{"formula": "wurtzite AlN", "sg": "P63mc", "case": "Ti on Al's site next to interstitial H, charge +1, spin 1/2, about Cs symmetry, nucleus: N with 3 Al at 1.88 to 1.89 Å and 1 Ti at 2.07 Å, 2.07 Å from the atom with the most spin", "xc": "HSE06 hybrid DFT", "remark": "this charge is never the stable one", "isotropic hyperfine parameter A_iso of ¹⁴N [MHz]": -3.13, "¹⁴N dipolar HFCC A_dip (A∥ = A_iso + 2A_dip) [MHz]": 1.47, "CQ(¹⁴N) [MHz]": 0.25, "η": 0.79, "N↑ − N↓ in the atom's Voronoi cell [electrons]": 0.028, "Ns↑ − Ns↓ in the atom's PAW sphere [electrons]": -0.001}